With r2SCAN ΔSCF on r2SCAN+rVV10 geometries, we obtain for a surface Ga atom (bonded to 5 O; 4.1 Å below the adsorbate-free surface's top heavy atom) beside reacted GaMe3 (split into C2H6Ga (on O) and CH3 (on Ga)) on bare amorphous InGaZnO4 substrate (adsorbate coverage of 0.86 per nm²) (remark: its lab check passed, but had no case like this; one small patch, and a learned potential made the glass; its calibration, in a metal, may not carry over; other products may be lower) a core-level Ga 2p3/2 binding energy (from the vacuum level of the adsorbate-free surface, calibrated to one measured line) of 1123.22 eV.

With PBEsol ΔSCF on r2SCAN+rVV10 geometries, we obtain for a surface Ga atom (bonded to 4 N; 2.6 Å below the surface's top heavy atom; one of 6 alike) of GaN(10-10) with one OH adsorbed at each top-layer Ga site and one H at each top-layer N site (remark: its lab check passed, but had no case like this; its calibration, in a metal, may not carry over) a core-level Ga 2p3/2 binding energy (from the vacuum level, calibrated to one measured line) of 1122.13 eV.